- Ge5Si (space group P3m1): r2SCAN lattice constant a 3.982 Å, lattice constant c 9.753 Å, density 4.851 g/cm³, mean distance to the nearest neighbour 2.427 Å
- TiW2ZrSi4 (space group Pmm2): LDA lattice constant a 2.974 Å, lattice constant b 7.957 Å, lattice constant c 5.128 Å, density 8.471 g/cm³, mean distance to the nearest neighbour 2.572 Å, shortest distance from Zr to its first shell of neighbours 2.719 Å